DFT results

| Compound | Space group | Functional | Result |
|---|---|---|---|
| OPb3Sr | P4/nmm | a learned potential, harmonic, on a structure that the potential relaxed and DFT didn't | lowest zone-center optical phonon frequency (MLIP, imaginary shown as negative) -4 cm^-1; maximum phonon frequency at Γ from a machine-learned interatomic potential (no NAC) 331 cm^-1; lowest phonon frequency at cell-doubling wavevectors from a machine-learning potential (negative if imaginary) -20 cm^-1; frequency of the most unstable phonon mode with a machine-learned interatomic potential (negative, or 0 if all modes are stable) -20 cm^-1; MLIP maximum phonon frequency 455 cm^-1 |
| CeCu2Gd2La2O12Ti | P21/c | a learned potential, harmonic, on a structure that the potential relaxed and DFT didn't | lowest zone-center optical phonon frequency (MLIP, imaginary shown as negative) -24 cm^-1; maximum phonon frequency at Γ from a machine-learned interatomic potential (no NAC) 784 cm^-1; lowest phonon frequency at cell-doubling wavevectors from a machine-learning potential (negative if imaginary) -23 cm^-1; frequency of the most unstable phonon mode with a machine-learned interatomic potential (negative, or 0 if all modes are stable) -24 cm^-1; MLIP maximum phonon frequency 796 cm^-1 |
| Ga2LaO6Y | R3 | a learned potential, harmonic, on a structure that the potential relaxed and DFT didn't | lowest zone-center optical phonon frequency (MLIP, imaginary shown as negative) 116 cm^-1; maximum phonon frequency at Γ from a machine-learned interatomic potential (no NAC) 739 cm^-1; lowest phonon frequency at cell-doubling wavevectors from a machine-learning potential (negative if imaginary) 73 cm^-1; frequency of the most unstable phonon mode with a machine-learned interatomic potential (negative, or 0 if all modes are stable) 0 cm^-1; MLIP maximum phonon frequency 740 cm^-1; mean phonon frequency ⟨ω⟩ (MLIP) 339 cm^-1 |
| BaO14Si4Ta2 | Cmm2 | a learned potential, harmonic, on a structure that the potential relaxed and DFT didn't | lowest zone-center optical phonon frequency (MLIP, imaginary shown as negative) 10 cm^-1; maximum phonon frequency at Γ from a machine-learned interatomic potential (no NAC) 1252 cm^-1; lowest phonon frequency at cell-doubling wavevectors from a machine-learning potential (negative if imaginary) -39 cm^-1; frequency of the most unstable phonon mode with a machine-learned interatomic potential (negative, or 0 if all modes are stable) -39 cm^-1; MLIP maximum phonon frequency 1313 cm^-1 |
| Li3N3Sr | P1 | a learned potential, harmonic, on a structure that the potential relaxed and DFT didn't | lowest zone-center optical phonon frequency (MLIP, imaginary shown as negative) 114 cm^-1; maximum phonon frequency at Γ from a machine-learned interatomic potential (no NAC) 1426 cm^-1; lowest phonon frequency at cell-doubling wavevectors from a machine-learning potential (negative if imaginary) 5 cm^-1; frequency of the most unstable phonon mode with a machine-learned interatomic potential (negative, or 0 if all modes are stable) 0 cm^-1; MLIP maximum phonon frequency 1426 cm^-1; mean phonon frequency ⟨ω⟩ (MLIP) 362 cm^-1 |
| B4HfW2 | Immm | a learned potential, harmonic, on a structure that the potential relaxed and DFT didn't | lowest zone-center optical phonon frequency (MLIP, imaginary shown as negative) 145 cm^-1; maximum phonon frequency at Γ from a machine-learned interatomic potential (no NAC) 714 cm^-1; lowest phonon frequency at cell-doubling wavevectors from a machine-learning potential (negative if imaginary) -38 cm^-1; frequency of the most unstable phonon mode with a machine-learned interatomic potential (negative, or 0 if all modes are stable) -38 cm^-1; MLIP maximum phonon frequency 753 cm^-1 |
| Hf5B2CTe2 | R-3m | a learned potential, harmonic, on a structure that the potential relaxed and DFT didn't | lowest zone-center optical phonon frequency (MLIP, imaginary shown as negative) 58 cm^-1; maximum phonon frequency at Γ from a machine-learned interatomic potential (no NAC) 562 cm^-1; lowest phonon frequency at cell-doubling wavevectors from a machine-learning potential (negative if imaginary) 33 cm^-1; frequency of the most unstable phonon mode with a machine-learned interatomic potential (negative, or 0 if all modes are stable) 0 cm^-1; MLIP maximum phonon frequency 605 cm^-1; mean phonon frequency ⟨ω⟩ (MLIP) 253 cm^-1 |